First-principles data

compound; system; theory; remark; result
gaseous phosphorus trifluoride (PF3); "F atom (bonded to P; one of 3 alike), molecule in isolation"; r2SCAN ΔSCF on r2SCAN+rVV10 geometries; -; "binding energy Eb of the fluorine 1s level with respect to the vacuum level on a scale anchored to one measured peak 694.11 eV; F 1s core-level shift (CLS) from the line of F bound to H in gas-phase HF -0.20 eV; initial-state term of ΔEB(F 1s) relative to F attached to H in HF gas 1.33 eV; core-hole screening part of the F 1s CLS relative to F bonded to H in an isolated HF molecule -1.53 eV"
bare (0001)-oriented cobalt surface; "F atom (in F4S; bonded to S; F-S 1.55 Å; one of 2 alike) of reacted SF6 (split into F4S (on Co) and 2 × F (on Co)), at a coverage of 1.19/nm²"; RPBE ΔSCF on r2SCAN+rVV10 geometries; "its lab check passed, but had no case like this; other products may be lower; a charge-transfer final state, so the main line may lie higher"; BE(F 1s) relative to the Fermi edge with single-line experimental calibration 687.14 eV
amorphous HfO2 with 6.7 OH per nm²; F atom (bonded to 2 Hf of the surface) of reacted F2 (split into 2 × F (on Hf)), coverage 0.84 per nm²; PBEsol ΔSCF on r2SCAN+rVV10 geometries; "its lab check passed, but had no case like this; one small patch, and a learned potential made the glass; other products may be lower"; BE(F 1s) relative to E_vac of the surface prior to adsorption (single-line experimental calibration) 689.37 eV
Si(100)-(2×1):F with F–Si–Si–F dimers; "surface F atom (bonded to B of the adsorbate; 0.5 Å above the adsorbate-free surface's top heavy atom) beside reacted BCl3 (split into BCl2F (with F from the slab, with no bond to the surface) and Cl (on Si)), at a coverage of 0.85/nm²"; HSE06 ΔSCF on r2SCAN+rVV10 geometries; "its lab check passed, but had no case like this; other products may be lower"; BE(F 1s) relative to E_vac of the surface prior to adsorption (single-line experimental calibration) 692.97 eV
β-Si3N4(0001) with 6.0 F and 6.0 NH per nm²; "surface F atom (bonded to Al of the adsorbate; accepting an H bond from N; 0.8 Å above the adsorbate-free surface's top heavy atom) beside reacted AlMe3 (split into C2H6AlF (with F from the slab, with no bond to the surface) and CH3 (on Si)), coverage 0.67 per nm²"; r2SCAN ΔSCF on r2SCAN+rVV10 geometries; "its lab check passed, but had no case like this; other products may be lower"; BE(F 1s) relative to E_vac of the surface prior to adsorption (single-line experimental calibration) 690.71 eV
a-SiO₂ on a-InGaZnO₄ (model 2); "added F atom (bonded to 1 Zn at 1.96 Å and 1 Ga at 2.07 Å with an angle of 107°; 2.2 Å into the amorphous InGaZnO4 from the interface) at an O vacancy with added 2 F (charge 0; 1.5 Å into the amorphous InGaZnO4 from the interface) in a stack"; HSE06 ΔSCF; "atoms' shifts narrowly missed their lab check; one small model of the interface; includes a wider rearrangement of the stack"; F 1s core level to amorphous InGaZnO₄ VBM energy separation (calibrated to one measured peak) 682.18 eV
bare (111)-oriented rhodium surface; "F atom (bonded to 3 Rh of the surface; one of 2 alike) of reacted XeF2 (split into Xe (on Rh) and 2 × F (on Rh)), at a coverage of 1.01/nm²"; PBEsol ΔSCF on r2SCAN+rVV10 geometries; "its lab check passed, but had no case like this; other products may be lower"; BE(F 1s) relative to the Fermi edge with single-line experimental calibration 682.88 eV
bare NiSi(010), in the setting Pnma, whose b is the shortest axis; "F atom (bonded to W, and to Si of the surface; F-W 2.25 Å, F-surface Si 1.68 Å) of intact adsorbed WF6, coverage 0.89 per nm²"; PBEsol ΔSCF on r2SCAN+rVV10 geometries; "its lab check passed, but had no case like this; the thin slab distorts; the surface is metastable, as it has a lower form; partly dissociated, with a bond stretched by over 18%; at best metastable, as a reacted form is lower"; BE(F 1s) relative to the Fermi edge with single-line experimental calibration 686.03 eV
bare (111)-oriented copper surface; F atom (bonded to 2 Cu of the surface) of intact adsorbed IF5, at a coverage of 1.14/nm²; PBEsol ΔSCF on r2SCAN+rVV10 geometries; "its lab check passed, but had no case like this; partly dissociated, with a bond stretched by over 18%"; BE(F 1s) relative to the Fermi edge with single-line experimental calibration 683.08 eV
all-amorphous Al₂O₃-on-InGaZn₄O₇ stack; "added F atom (bonded to 2 Al at 1.75 to 1.96 Å with an angle of 100°; 1.8 Å into the amorphous Al2O3 from the interface) at an O vacancy with added 2 F (charge 0; 0.9 Å into the amorphous Al2O3 from the interface) in a stack"; r2SCAN ΔSCF on HSE06 geometries; "atoms' shifts narrowly missed their lab check; one small model of the interface"; F 1s core level to amorphous InGaZn₄O₇ VBM energy separation (calibrated to one measured peak) 684.22 eV
hydroxylated α-Al₂O₃(0001) surface with 15.3 bridging OH groups per nm²; "F atom (bonded to Al; one of 3 alike) of intact adsorbed AlF3, at a coverage of 0.73/nm²"; r2SCAN ΔSCF on r2SCAN+rVV10 geometries; its lab check passed, but had no case like this; BE(F 1s) relative to E_vac of the surface prior to adsorption (single-line experimental calibration) 690.00 eV
α-cristobalite SiO2(101) with 4.9 Si-CH3 per nm²; F atom (bonded to Si of the surface) of reacted F2 (split into CH3F (with CH3 from the slab, with no bond to the surface) and F (on Si)), coverage 0.61 per nm²; PBEsol ΔSCF on r2SCAN+rVV10 geometries; "its lab check passed, but had no case like this; other products may be lower"; BE(F 1s) relative to E_vac of the surface prior to adsorption (single-line experimental calibration) 691.58 eV
gaseous hexafluorobutadiene (C4F6); "F atom (bonded to C; F-C 1.31 Å; one of 4 alike), molecule in isolation"; HSE06 ΔSCF on r2SCAN+rVV10 geometries; -; "binding energy Eb of the fluorine 1s level with respect to the vacuum level on a scale anchored to one measured peak 694.82 eV; F 1s core-level shift (CLS) from the line of F bound to H in gas-phase HF 0.51 eV"
Mo(110) with half a monolayer of O adsorbed at three-fold hollows in a (2×1) pattern; "F atom (bonded to W; one of 4 alike) of intact adsorbed WF6, at a coverage of 0.89/nm²"; RPBE ΔSCF on r2SCAN+rVV10 geometries; its lab check passed, but had no case like this; BE(F 1s) relative to the Fermi edge with single-line experimental calibration 684.33 eV
gaseous silicon difluoride (SiF2); "F atom (bonded to Si; one of 2 alike), molecule in isolation"; HSE06 ΔSCF on r2SCAN+rVV10 geometries; -; "binding energy Eb of the fluorine 1s level with respect to the vacuum level on a scale anchored to one measured peak 693.11 eV; F 1s core-level shift (CLS) from the line of F bound to H in gas-phase HF -1.20 eV"
Ir(111) surface with a 1/4 ML (2×2) oxygen overlayer in fcc hollow sites; "F atom (bonded to Ir of the surface; accepting an H bond from O) of reacted HF (split into F (on Ir) and H (on O)), at a coverage of 0.98/nm²"; r2SCAN ΔSCF on r2SCAN+rVV10 geometries; "its lab check passed, but had no case like this; other products may be lower"; BE(F 1s) relative to the Fermi edge with single-line experimental calibration 682.42 eV
gaseous chlorine trifluoride (ClF3); "F atom (bonded to Cl; F-Cl 1.71 Å; one of 2 alike), isolated molecule"; RPBE ΔSCF on r2SCAN+rVV10 geometries; -; "binding energy Eb of the fluorine 1s level with respect to the vacuum level on a scale anchored to one measured peak 692.25 eV; F 1s core-level shift (CLS) from the line of F bound to H in gas-phase HF -2.06 eV"
bare (110)-oriented tungsten surface; F atom (bonded to W of the surface) of reacted hexafluorobutadiene (split into 3 × F (on W) and C4F3 (on W)), at a coverage of 0.88/nm²; r2SCAN ΔSCF on r2SCAN+rVV10 geometries; "its lab check passed, but had no case like this; other products may be lower"; BE(F 1s) relative to the Fermi edge with single-line experimental calibration 683.72 eV
nitrided SiO₂ layer on (001)-oriented Si; "added F atom (bonded to 1 Si at 1.64 Å; 1.5 Å into the Si from the interface) at a regular Si-Si bond with added 2 F (charge 0; 1.3 Å into the Si from the interface) in a stack"; HSE06 ΔSCF; "atoms' shifts narrowly missed their lab check; one small model of the interface"; F 1s BE (vs. Si VBM, calibrated to one measured peak) 685.13 eV
InGaZnO₄ (amorphous, bare surface); F atom (bonded to Si, and to Zn of the surface) of intact adsorbed SiF4, at a coverage of 0.86/nm²; r2SCAN ΔSCF on r2SCAN+rVV10 geometries; "its lab check passed, but had no case like this; one small patch, and a learned potential made the glass"; BE(F 1s) relative to E_vac of the surface prior to adsorption (single-line experimental calibration) 691.60 eV
bare (0001)-oriented ruthenium surface; F atom (bonded to Mo) of intact adsorbed MoF6, at a coverage of 0.99/nm²; r2SCAN ΔSCF on r2SCAN+rVV10 geometries; "its lab check passed, but had no case like this; at best metastable, as a reacted form is lower"; BE(F 1s) relative to the Fermi edge with single-line experimental calibration 682.78 eV
gaseous fluorotrimethylsilane (SiMe3F); F atom (bonded to Si), molecule in isolation; PBEsol ΔSCF on r2SCAN+rVV10 geometries; -; "binding energy Eb of the fluorine 1s level with respect to the vacuum level on a scale anchored to one measured peak 691.84 eV; F 1s core-level shift (CLS) from the line of F bound to H in gas-phase HF -2.47 eV"
bare monoclinic ZrO2(-111); F atom (bonded to C, and to Zr of the surface) of intact adsorbed hexafluoroacetylacetone (enol), coverage 0.75 per nm²; r2SCAN ΔSCF on r2SCAN+rVV10 geometries; "its lab check passed, but had no case like this; at best metastable, as a reacted form is lower"; BE(F 1s) relative to E_vac of the surface prior to adsorption (single-line experimental calibration) 692.76 eV
bare, unpassivated (001) surface of the C54 polymorph of TiSi₂; "F atom (in F4Mo; bonded to Mo, and to Ti of the surface; one of 2 alike) of reacted MoF6 (split into F4Mo (on Si and Ti) and 2 × F (on Ti)), at a coverage of 0.64/nm²"; RPBE ΔSCF on r2SCAN+rVV10 geometries; "its lab check passed, but had no case like this; the thin slab distorts; the surface is metastable, as it has a lower form; other products may be lower"; BE(F 1s) relative to the Fermi edge with single-line experimental calibration 684.79 eV